{"formula": "Ba2P7Cl", "sg": "P21/m", "xc": "HSE", "calculated minimum direct band gap [eV]": 2.62}
{"formula": "K3NS2O6·H2O", "sg": "P-1, no. 2", "xc": "HSE", "calculated minimum direct band gap [eV]": 6.62}
{"formula": "LiCaAsO4", "sg": "Pnma, no. 62", "xc": "HSE", "calculated minimum direct band gap [eV]": 5.93, "calculated band gap with SOC [eV]": 5.93}
{"formula": "anti-Ruddlesden–Popper Ba4As2O", "sg": "I4/mmm", "xc": "HSE", "calculated minimum direct band gap [eV]": 1.23, "calculated band gap with SOC [eV]": 1.13}
{"formula": "SiS", "sg": "Pnma", "xc": "HSE", "calculated minimum direct band gap [eV]": 1.32}
{"formula": "lanthanum copper niobium oxide (LaCuNb2O7)", "sg": "I-4m2, no. 119", "xc": "HSE", "calculated minimum direct band gap [eV]": 0.95}
{"formula": "Gd3TaO7", "sg": "Cmcm", "xc": "HSE", "calculated minimum direct band gap [eV]": 4.90}
{"formula": "Li2FeSiO4", "sg": "Pmn21, no. 31", "xc": "HSE", "calculated minimum direct band gap [eV]": 3.69}